Calculated properties

## CrSn₃P₄ (P1)
r2SCAN+rVV10 results
magnetic moment: 0.03 μ_B/atom

## BiGeSe4 (C2/m)
r2SCAN+rVV10 results
atomic volume: 29.6 Å³/atom

## Ni18GaO38 (R-3)
DFT (r2SCAN) results
mass per unit volume: 4.94 g/cm3
E_coh per atom: 4.31 eV per atom
DOS(E_F): 0.30 per eV per atom

## NiPd5Te (P4/mmm)
DFT (r2SCAN) results
magnetic moment: 0.00 μ_B/atom